Computed values

| crystal | space group | method | distance to the next valence band [eV] |
|---|---|---|---|
| tetragonal AlTlSe2 | #140 | r2SCAN+rVV10 | 0.45 |
| TlIn5Br6 | C2/m | r2SCAN+rVV10 | 0.68 |
| monoclinic SnGeOF2 | #12 | r2SCAN+rVV10 | 0.31 |
| orthorhombic Ac2ClF5 | #71 | r2SCAN | 0.23 |
| orthorhombic Tl5SbO5 | #36 | r2SCAN | 0.00 |
| KBiSn2Br8 | P2/m | r2SCAN+rVV10 | 0.53 |
| Ba2ZnTeO6 | R-3m | r2SCAN | 0.00 |
| cubic ZnCaRb2F6 | #225 | r2SCAN | 0.00 |